Simulation summary

Q: What does GGA-PBEsol give for the (110) surface of Ag2SbTe2Se [Cmc21] (12.4 Å film)?
A: The computed band gap is 0.00 eV.

Task: estimate the WC result for the (100) surface of beta-TaNO [P21/c] (9.8 Å film).
Answer: computed band gap 1.64 eV
In the lab, bulk TaNO (P21/c) shows a band gap of 2.5 eV (approximate value).

Q: What does HSE12s give for a (100)-oriented surface of Ba4BiI5 [Immm] (thickness t = 5.2 Å)?
A: The computed band gap is 1.93 eV.

Q: What does HSE give for a (110)-oriented surface of Ag2MnCr2S6 [C2/m] (thickness t = 10.1 Å)?
A: The computed band gap is 0.92 eV.